Simulation summary

With HSE06 hybrid DFT, we obtain for Cd₅BeS₃Te₃ (Cm) a calculated lowest direct band-gap energy E_dir of 1.667 eV.

With HSE06 hybrid DFT, we obtain for Li₆PO₅I (F-43m) an electron effective mass of 0.51 m₀.

With SevenNet-l3i5 (machine-learned potential), we obtain for LiNa2F4 (Fd-3m) (remark: without LO-TO splitting) a maximum zone-center phonon frequency (no LO-TO splitting) of 372 cm⁻¹.

Calculations on SnGeSi₄N₈ (Pm) (+1% [100] uniaxial strain) with GGA-PBEsol yield a ΔE vs. the undeformed cell of 0.637 meV/atom and a uniaxial stress σ (positive in tension) of 1.888 GPa.

With GGA-PBEsol, we obtain for SrPb3Ti4O12 (Amm2) an average volume per atom of 12.4 Å³/atom.

With MS-PBEl, we obtain for Ba₂TaGeO₆ (P4/mmm) a calculated Eg of 0.00 eV.

With RPA@r2SCAN, we obtain for HfCo₂P₂ (P-3m1) a formation enthalpy of -0.77 eV per atom.

With HSE06 hybrid DFT, we obtain for Hg₂Mg₃S₄Se (R3m) a calculated lowest direct band-gap energy E_dir of 1.510 eV.

With HSE06 hybrid DFT, we obtain for Pb₃Mg₂S₅ (C2/m) a calculated lowest direct band-gap energy E_dir of 1.836 eV.

Calculations on AlAsO₄ (C222₁) with HSE06 hybrid DFT yield an electron effective mass of 0.53 m₀.

With HSE06 hybrid DFT, we obtain for BaCa₄Te₃Se₂ (Cm) a lattice parameter along the a axis of 14.92 Å, a b-axis length of 4.470 Å, a c-axis length of 11.02 Å, a crystal density of 4.349 g/cm³, a mean distance to the closest neighbouring atom of 3.088 Å and a conventional unit-cell parameter β of 119.4 deg.

With WC, we obtain for Co₂AlSi (Fm-3m) (spin polarisation off) (remark: doubtful: it includes the strain energy of another functional's geometry) an energy relative to the ferromagnetically initialized state of 36.74 meV per Co atom.

With vdW-DF-cx, we obtain for Sn3ZnSe4 (R-3m) a calculated Eg of 0.00 eV.

With HSE06 hybrid DFT, we obtain for MgCd₂Hg₂Te₅ (I-4m2) (-2% [001] uniaxial strain) a calculated lowest direct band-gap energy E_dir of 1.003 eV, a ΔE vs. the undeformed cell of 1.096 meV/atom and a uniaxial stress σ (positive in tension) of -0.468 GPa.

With r2SCAN meta-GGA, we obtain for Pd₂Pt₇AuAg (Cm) (+0.5% equibiaxial strain in (010)) a lattice parameter along the a axis of 14.47 Å, a b-axis length of 3.882 Å, a c-axis length of 6.305 Å, a crystal density of 18.21 g/cm³, a mean distance to the closest neighbouring atom of 2.756 Å and a minimum first-shell coordination distance d_min of Pt of 2.735 Å.

With r2SCAN meta-GGA, we obtain for Rb₆GaBAs₄ (C2) (remark: doubtful) a hole effective mass (harmonic mean over directions) of 2.273 m₀.

Calculations on NaRhS₂ (P-3m1) with HSE06 hybrid DFT yield a frequency of the lowest Γ-point optical mode (negative values denote imaginary frequencies) of 124.3 cm⁻¹.

Calculations on Cr₃B₄ (Immm) (under 4 GPa) with r2SCAN-L yield an electronic DOS in a window of about ±0.2 eV centered on the Fermi energy of 0.643 states/eV per atom.

With PBEsol+DMFT, we obtain for YFeIrSi2 (I-4m2) a maximum long-time d-shell magnetic moment in the paramagnetic phase of 0.233 Bohr magnetons, a largest instantaneous d-electron local moment of 1.693 Bohr magnetons and an effective mass enhancement of 1.234.

Calculations on Ru2Al3 (I4/mmm) with AM05 yield an electronic DOS in a window of about ±0.2 eV centered on the Fermi energy of 0.286 states/eV per atom.

With MACE-MPA-0+D3(BJ) (machine-learned potential), we obtain for SrNiSO₆ (P312) an elastic stiffness c44 of 39.01 GPa, a Poisson's ratio (Voigt–Reuss–Hill average) of 0.296, a vL (polycrystal) of 6.590 km s⁻¹, a speed of sound (shear waves, polycrystal) of 3.545 km s⁻¹ and a Debye temperature (elastic) of 517.5 K.

Calculations on UPt4Ag (F-43m) with GGA-PBEsol (remark: without LO-TO splitting) yield a maximum zone-center phonon frequency (no LO-TO splitting) of 277 cm⁻¹.

Calculations on BaSrLiRuO₆ (F-43m) with OFR2 yield a formation enthalpy of -2.02 eV per atom.

Calculations on Sr3Bi2O4Te2 (R-3m) with HSE06+D3(BJ) yield a calculated lowest direct band-gap energy E_dir of 1.883 eV and a hole effective mass (harmonic mean over directions) of 0.251 m₀.

With HSEsol, we obtain for WRu₄NiAl₂ (R-3m) (+1.2% equibiaxial strain in (10-10)) an electronic DOS in a window of about ±0.2 eV centered on the Fermi energy of 0.465 states/eV per atom.

With HSE06 hybrid DFT, we obtain for Hf₅ZrC₂P₂ (Amm2) (+3% biaxial strain parallel to (100), zero out-of-plane strain) a calculated Eg of 0.00 eV.

Calculations on C10H8I2N2Pt (C2/c) (at 6 GPa) with HSE03 yield a calculated Eg of 1.90 eV.

With HSE06 hybrid DFT, we obtain for In2AlNAs2 (P-3m1) (remark: doubtful: it includes the strain energy of another functional's geometry) a formation enthalpy of 0.11 eV per atom.

With HSE06 hybrid DFT, we obtain for CsKTeSe (P3m1) (remark: doubtful: two programs disagree under PBEsol) a c-axis length of 6.701 Å.

Calculations on AgBi₂S₃Cl (P2₁/m) (+2% biaxial strain parallel to (001), zero out-of-plane strain) with PBE0@PBE yield a calculated lowest direct band-gap energy E_dir of 2.554 eV.

Calculations on CdCN₂ (I-42d) with GGA-PBEsol yield a hole effective mass (harmonic mean over directions) of 1.724 m₀, a modulus of rigidity (Hill average) of 11.94 GPa, an E_Hill of 33.25 GPa, an elastic stiffness c11 of 50.59 GPa and an elastic stiffness c12 of 37.65 GPa.

With HSE06+D3, we obtain for AlAsSiS (P3m1) a calculated Eg of 1.94 eV.